Computed values

Within HISS, H-decorated N_Si near the (001) Si–Si$_4$O$_5$N$_2$ interface (z = 2.1 Å into Si, with z = 0 at interface 1) (remark: one site in one model; a metastable level in HSE06; the passivant doesn't stay bonded at the defect; includes a wider rearrangement of the stack; its depth differs with its charge; the same calculation in HSE06 missed its lab check) is found to have a trap energy E$_T$ − E$_V$ for the +2/+1 transition, referenced to the Si valence band of 0.48 eV.
Within r2SCAN+rVV10, the etch step (*N)SiF3 + H2O(g) → *NH + SiF3(OH)(g) (H2O breaking the last Si-N back bond; once the site has reacted with 2 HF) on NH$_2$/NH-terminated a-Si$_3$N$_4$ (4.3 NH$_2$ nm⁻², 4.3 NH nm⁻²) (at the silicon atom originally bound to fluorine at 1.57, 1.58 and 1.59 Å and to nitrogen at 1.68 Å, with the 1.68 Å bond being cleaved, 1.16 nm² slab model) (remark: its edge-sharing tetrahedra may be unusually reactive; one patch of a glass that a learned potential made; one site of one small amorphous model; the reference surface relaxed to a lower form; the surface is metastable, as it has a lower form) is found to have a new N-H bond length in the product of 1.03 Å.
Within rev-vdW-DF2//r2SCAN+rVV10, the reaction O-H* + HfCl4 → O-HfCl3* + HCl (first ligand exchange) on hydroxylated monoclinic-phase HfO$_2$ (-111), OH site density 2.3 per nm² terminal plus 2.3 per nm² bridging (in-plane supercell area 1.31 nm²) (remark: r2SCAN+rVV10 missed its lab check on barriers; other bonds change too) is found to have an energy barrier measured from the adsorbed state of 1.01 eV.
Within r2SCAN ΔSCF, Sc on Ti's site in rutile TiO2 in P42/mnm (charge -1, atom: Ti with 6 O at 1.90 to 2.00 Å, 3.0 Å from the defect) (remark: such values missed their lab check, which had only other elements) is found to have a Ti 2p core-level binding energy shift from the defect-free crystal of -0.15 eV, an initial-state Ti 2p binding-energy shift with respect to the pristine crystal of -0.19 eV and a screening contribution to the Ti 2p binding-energy shift with respect to the pristine crystal of 0.04 eV.
The Ca$_{Al}$-Ca$_{Al}$ complex in AlN (charge +1, spin 3/2, about C1 symmetry, nucleus: N with 2 Al at 1.85 to 1.86 Å and 2 Ca at 2.22 to 2.28 Å, with the most spin) was studied in hybrid DFT (HSE06) (remark: the ground state is unsure), where its integrated p spin density inside the atomic PAW sphere equals 0.505 electrons.
An N atom (in C7H14HfN3; bonded to H, N and Hf; accepting an H bond from O, donating an H bond to O) of the adsorbed product of the step O-Hf(C5H5)(NMe2)2* + N2H4 → O-Hf(C5H5)(NMe2)(NHNH2)* + HNMe2 (earlier: HfCp(NMe2)3 binds at O-H and loses NMe2 as HNMe2) on α-cristobalite SiO$_2$ (101) with silanol number α$_{OH}$ = 4.9 nm⁻² (single silanols) (at a coverage of 0.61/nm²) was studied in PBEsol ΔSCF on r2SCAN+rVV10 geometries (remark: its lab check passed, but had no case like this; the product may have lower forms), where its N 1s core ionization energy (relative to the vacuum level of the surface with no adsorbate, calibrated using one experimental peak) equals 404.66 eV.
Within r2SCAN+rVV10//rev-vdW-DF2, cyclic C(CH$_3$)CCCHCH(O) adsorbed on the Ir(100) surface (remark: the same calculation in rev-vdW-DF2 missed its lab check) is found to have a formation energy relative to CH$_4$(g), H$_2$O(g) and H$_2$(g) of 6.40 eV.
Within r2SCAN molecular dynamics, the recoil ejection of F from the surface of clean Al(100) + 0.8 F/nm² (topmost F, bonded to 2 Al atoms of the slab, initial velocity along the outward normal, 1.27 nm² supercell, T = 0 K) (remark: not checked against measurements; the fragment may still share charge with the slab where its flight was stopped) is found to have a residual outward E$_k$ of escaped F (est., E$_{recoil}$ = 5.873 eV) of 0.12 eV.
Within DFT (r2SCAN), vacancy-assisted potassium migration in ZrB$_2$ in P6/mmm (substituting for Zr, as a complex with a vacant Zr site) (remark: this method missed its lab check; may not be converged with the cell's size) is found to have an extrinsic diffusion activation energy (fixed vacancy concentration) of 5.32 eV.
Within HSE06 on r2SCAN+rVV10 geometries, B1-phase GaN with Be occupying 12.5% and Ti occupying 12.5% of cation sites (zero pressure, one Ga$_{36}$Be$_6$Ti$_6$N$_{48}$ SQS) (remark: not checked against measurements) is found to have a VBM position with the wurtzite VBM as zero, anion-aligned of -0.07 eV and a CBM relative to wurtzite CBM (aligned at the anions) of -0.06 eV.
An In atom (bonded to 5 O; 2.58 Å from the defect) at interstitial H (charge +1; as a hydroxyl; nearest metals In at 2.6 Å, In at 2.8 Å, In at 2.9 Å, In at 2.9 Å and In at 3.1 Å) in amorphous InZnO_x (In/Zn = 5/1) was studied in HSE06 on r2SCAN geometries (remark: such values missed their lab check, which had only other elements; a learned potential made the glass), where its ¹¹⁵In NQCC (C_Q) equals 379 MHz.
Within r2SCAN+rVV10, polar orthorhombic (Pca21) Hf$_{0.5}$Zr$_{0.5}$O$_2$ with Pr on 6.25% of the cation sites and compensating vacancies on 1.56% of the O sites (cell and ions relaxed to zero stress, single Hf$_{15}$Zr$_{15}$Pr$_2$O$_{63}$ SQS cell, single-domain state, 1 along the long axis, 3 along P measured from the fluorite phase) is found to have a clamped-ion piezoelectric constant e33 of 0.60 C m⁻², an e33, ionic part of -2.19 C m⁻² and a C33 (clamped-ion) of 423 GPa.
the reaction H2* → 2 H* on Al-terminated γ-TiAl(110) precovered with 10.2 CH3 per nm² (1.37 nm² cell) was studied in r2SCAN+rVV10//rev-vdW-DF2 (remark: the same calculation in rev-vdW-DF2 missed its lab check on clean surfaces' barriers; the surface itself rearranges; the layer rearranges into a lower form than its reference; the layer has a lower arrangement that the search missed; counts from the reactant's rearranged layer; may include a further rebuilding of the surface; the slab's lower magnetic state isn't used), where its E$_a$ from the adsorbed reactant equals 1.21 eV and its E$_a$,rev (from separately adsorbed products) equals 2.89 eV.
Cu on Pd's site in Pd2Si in P-62m (the lowest of the inequivalent sites, rich limits set by the pure elements or spontaneous vacancies, ignoring other compounds) was studied in RPBE on r2SCAN geometries (remark: not checked against measurements), where its dissolution energy of Cu from bulk Cu (Pd-rich) equals 0.83 eV and its dissolution energy of Cu from bulk Cu (Si-rich) equals -0.17 eV.
Within DFT (r2SCAN), Nb-doped ZnO (P63mc, 1.39% of Zn sites substituted, 5.9×10²⁰ cm⁻³) (periodic array of neutral dopants, at the undoped r2SCAN lattice, site symmetry m) (remark: the same calculation in HSE06 missed its lab check; another form is close in energy, and other methods may prefer it) is found to have a change in optical m* on switching on spin-orbit coupling for the pristine host in the rigid-band approximation (RBA) at the same n-type carrier density of 0.0 %.
The reaction Sn-O + NH3 → Sn-NH2 + H-O of one molecule with one Sn-O bond in SnO$_2$ (amorphous) (one bond chosen for a low-lying TS, d(Sn–O) = 2.01 Å, ∠Sn–O–Sn = 132° and 138° from this bond, 6 O on the attacked Sn, 3 Sn on the leaving O) was studied in r2SCAN on r2SCAN+rVV10 geometries (remark: not checked against measurements; a learned potential made the glass; other bonds change too; the search is unsure in glasses with a metal), where its pre-reaction complex (PRC) formation energy from the free gas molecule and the empty glass host equals -0.13 eV.
Within ωB97M-V/C-PCM//B3LYP-D4, the GeH(SiH$_3$)$_2$-H cluster modelling SiGe, with its Ge-H bond oxidized by H$_2$O$_2$ + HF in aqueous solution (one-step oxidation mechanism, with 3 additional explicit waters, etchant as a preformed complex at 1 M) (remark: this method missed its lab check; B3LYP-D4 and ωB97M-V disagree, so the saddle may be misplaced; probably too high, as this functional overestimates saddles with a long O-O bond; ωB97M-V's barriers for Ge and SiGe are far above those from measured etch rates) is found to have a Δ‡G at 25 °C (greatest increase from the reactants or any preceding local minimum) of 156.2 kJ/mol and a log10 of the Eyring rate constant per bond (s⁻¹) at 25 °C and 1 M preassociated etchant of -14.6.
pyridine adsorbed on Si(100)-(2×1), with one Br on each dimer atom (coverage 0.85 per nm², intact) was studied in r2SCAN+rVV10, where its d$_{min}$(N_ads···Br_surf), nonbonded equals 3.29 Å.
Within DFT (r2SCAN), an O atom (bonded to 3 Ga; 3.25 Å from the defect) at an O vacancy holding one H (charge -1; as H on metal; the missing O was bonded to 3 Ga; nearest metals Ga at 1.4 Å, Ga at 1.9 Å, Ga at 2.0 Å, Ga at 3.2 Å and Ga at 3.5 Å) in amorphous InGaO_x (In/Ga = 1/5) (remark: such values missed their lab check; a learned potential made the glass; metals trap two of the electrons, and in HSE06 such forms are almost never as stable as charge +1; the sign means little, as η is near 1) is found to have a NQCC C_Q for ¹⁷O of -2.50 MHz and a η (EFG) of 0.94.
Within r2SCAN molecular dynamics, the recoil ejection of O from the surface of clean Cu(111) + 9.1 O/nm² (topmost O, bonded to 3 Cu atoms of the slab, initial velocity along the outward normal, 0.66 nm² supercell, T = 0 K) (remark: this method missed its lab check on differences between elements' cohesive energies; from the kinematics of one elastic head-on hit from behind, so not a sputtering threshold) is found to have an E$_{min}$ for He ions to deliver the threshold recoil of 10.5 eV, an E$_{min}$ for Ne ions to deliver the threshold recoil of 6.83 eV, an E$_{min}$ for Ar ions to deliver the threshold recoil of 8.25 eV, an E$_{min}$ for Kr ions to deliver the threshold recoil of 12.5 eV, an E$_{min}$ for Xe ions to deliver the threshold recoil of 17.4 eV and an incident e⁻ energy at the onset of ejection by direct momentum transfer of 47.0 keV.
Within PBEsol on HSE06 geometries, the H$_{i}$-V$_{N}$ complex in cubic BN (spin-1/2 defect with charge +1 in a roughly C_3v configuration) is found to have a sum of B atomic spin populations of 0.69 electrons, a sum of H atomic spin populations of 0.16 electrons and a sum of N atomic spin populations of 0.15 electrons.
Within B3LYP-D4/C-PCM, the first transition state (TS1) in the aqueous reaction of H2O with GeH$_2$(OH)-SGeH$_3$ (GeS$_2$ model cluster, Ge-S bond cleavage) (3 further explicit waters, in pure water, associative path; at this point: Ge-O forms and 2 H transfers) is found to have a Ge(central)–S(leaving) bond length of 2.533 Å, an absolute value of the imaginary frequency of 732 cm^-1, a r(Ge–O, forming) of 1.970 Å and a ∠(forming bond, bond to LG) of 178 °.
Within DFT (r2SCAN), Nd-doped, O-deficient tetragonal HfO$_2$ (P42/nmc) with Nd on 6.25% of cation sites and compensating vacancies on 1.56% of O sites (on a (001) polar-phase template at -2% epitaxial strain, in its own energetically favored orientation, one Hf$_{30}$Nd$_2$O$_{63}$ quasirandom configuration) (remark: the same calculation in r2SCAN+rVV10 missed its lab check; the tetragonal cell is distorted, and is tetragonal only on average) is found to have a ΔE relative to the polar Pca2_1 film of 38.1 meV per formula unit.
The etch step (*Br)2(*PH)GaBr → the surface without it + GaBr3(g) (GaBr3 leaving; once the site has reacted with 3 HBr) on GaP(110) at zero adsorbate coverage (1.25 nm² slab cell) was studied in RPBE//r2SCAN+rVV10 (remark: not checked against measurements), where its reaction energy with the separated products as the final state equals 0.29 eV.
the gas-phase oxidative addition Cu(acac) + N2H4 → Cu(acac)(NH2)2 (acac: acetylacetonate) was studied in PBE0-D3(BJ)//ωB97X-D3(BJ) (remark: the same calculation in ωB97M-V missed its lab check on transition metals' reaction enthalpies), where its ΔH$_r$(T = 298 K) equals -45.0 kJ/mol.
A surface Ti atom (bonded to H and 9 Ti; 0.1 Å below the adsorbate-free surface's top heavy atom) beside reacted hexafluoroacetylacetone (enol) (split into C5HF4O2 (on Ti), 2 × F (on Ti) and H (on Ti)) on clean Ti(0001) (at a coverage of 0.84/nm²) was studied in r2SCAN+rVV10 (remark: other products may be lower), where its r(Ti-H) equals 1.83 Å, its shortest Ti–Ti bond length equals 2.73 Å and its maximum bond distance r$_{max}$(Ti–Ti) equals 2.94 Å.
wurtzite AlN with Y on 33.3% of the cation sites ((0001) film at 0% biaxial strain, one quasi-random Al32Y16N48 cell, uniform polarization reversal through the layered hexagonal structure) was studied in HSE06 on r2SCAN+rVV10 geometries (remark: not checked against measurements), where its energy barrier for polarization reversal equals 324.4 meV per formula unit.
Within LAK on r2SCAN geometries, an O atom (neighbours In at 2.04 Å (which has 4 O), In at 2.11 Å (4 O), In at 2.24 Å (6 O); 3.38 Å from the defect) at an O vacancy holding one H (charge 0; as H on metal; the missing O was bonded to 1 In and 2 Ga; nearest metals Ga at 1.8 Å, In at 2.2 Å, Ga at 2.3 Å, Ga at 3.3 Å and Ga at 3.7 Å) in amorphous InGaO_x (In/Ga = 1/2) (remark: a learned potential made the glass; this form is never the stable one in HSE06) is found to have a s-projected atomic spin population (PAW sphere) of 0.008 electrons and a p component of the local spin magnetization in the PAW sphere of 0.103 electrons.
Sb on Nb's site in NbAl3 in I4/mmm (rich limits set by the pure elements or spontaneous vacancies, ignoring other compounds) was studied in optB86b-vdW on r2SCAN geometries (remark: not checked against measurements), where its dissolution energy of Sb from bulk Sb (Nb-rich) equals 4.89 eV and its dissolution energy of Sb from bulk Sb (Al-rich) equals 3.21 eV.
The V$_{O}$-S$_{O}$ complex in α-Al$_2$O$_3$ (in the most stable geometry along its diffusion pathway) was studied in DFT (r2SCAN) (remark: a rival form or path lies close; not checked against measurements), where its V$_{rel}$ (q = 0) equals 12.6 Å3.
A Zn atom (bonded to 4 O; 3.41 Å from the defect) at an O vacancy (charge +2; the missing O was bonded to 2 In and 2 Zn; nearest metals In at 2.2 Å, Zn at 2.2 Å, In at 2.3 Å, Zn at 2.8 Å and Zn at 3.4 Å) in amorphous InZnO_x (In/Zn = 1/2) was studied in HSE06 on r2SCAN geometries (remark: such values missed their lab check; a learned potential made the glass), where its ⁶⁷Zn NMR quadrupolar coupling parameter C_Q equals 12.1 MHz.
the reaction in which HF$_2$⁻ cleaves the B–O bond of the borosilicate glass model fragment B(OH)$_2$-OSi(OH)$_3$ in an aqueous medium (+1 explicit H2O, [etchant] = 1 M, associative route) was studied in ωB97M-V/SMD//B3LYP-D4 (remark: this method missed its lab check; with so few waters the separated reactants lie too high, so the etchant seems too reactive), where its E$_{el}$(reactant complex) − E$_{el}$(separated reactants) equals -60.5 kJ/mol, its ΔE$_{elec}$ of TS1 (B–F formation, H transfer) vs. separated reactants equals -30.5 kJ/mol, its electronic energy ΔE of the addition intermediate referenced to the free reactants equals -65.5 kJ/mol, its electronic energy of the second transition state (B–O bond breaking with hydrogen transfer) with respect to the isolated reactants equals -18.1 kJ/mol and its ΔE$_{el}$(separated reactants → product complex) equals -90.1 kJ/mol.